According to harmonic transition-state theory on optB88-vdW//rev-vdW-DF2, the reaction SiH2N(C(CH3)(NCH3))(CH3)* → Me-amd* + SiH2* on Ru(10-15) (Me-amd: N,N'-dimethylacetamidinate) (remark: the same calculation in rev-vdW-DF2 missed its lab check on barriers; further bonds break past the saddle) has a log₁₀ of the forward rate constant kf (s⁻¹) at 200 °C of 12.1, a log₁₀ of the forward rate constant kf (s⁻¹) at 300 °C of 12.4, a log₁₀ of the forward rate constant kf (s⁻¹) at 400 °C of 12.6 and a log10 of the site-normalized backward rate constant in s⁻¹ at unit coverages, 300 °C of 7.9.

At the harmonic transition-state theory on rev-vdW-DF2 level, Mo–ring bond cleavage in adsorbed Mo(cyclo[C(CHCH₃)CHCHCHCHCH]) on Mo(321), giving Mo* and cyclo[C(CHCH₃)CHCHCHCHCH]* (remark: this method missed its lab check on barriers; no saddle, as the path falls straight to the products) shows a log₁₀ of the forward rate constant kf (s⁻¹) at 200 °C of 10.9, a log₁₀ of the forward rate constant kf (s⁻¹) at 300 °C of 11.2, a log₁₀ of the forward rate constant kf (s⁻¹) at 400 °C of 11.4 and a log10 of the site-normalized backward rate constant in s⁻¹ at unit coverages, 300 °C of 8.6.